Simulation summary

Bi₃GaO₆ (Cmc2₁, no. 36); r2SCAN; electrons' distance to the next band at their edge: 0.22 eV; holes' least distance to the next band, among the states near their edge: 0.00 eV; hole mass in the lightest direction: 2.32 mₑ; hole mass in the heaviest direction: 4.26 mₑ; distance from the holes' edge to the other spin's: 0.00 eV; holes' distance to the next band at their edge: 0.06 eV
Mg₂CdO₃ (P3̄m1, no. 164); r2SCAN+rVV10; electrons' distance to the next band at their edge: 4.16 eV; holes' least distance to the next band, among the states near their edge: 0.00 eV; hole mass in the lightest direction: 1.13 mₑ; hole mass in the heaviest direction: 2.79 mₑ; distance from the holes' edge to the other spin's: 0.00 eV; holes' distance to the next band at their edge: 0.00 eV
LiSbO3 (R3c); r2SCAN+rVV10; electrons' distance to the next band at their edge: 4.72 eV; holes' least distance to the next band, among the states near their edge: 0.00 eV; hole mass in the lightest direction: 2.47 mₑ; hole mass in the heaviest direction: 2.96 mₑ; distance from the holes' edge to the other spin's: 0.00 eV; holes' distance to the next band at their edge: 0.19 eV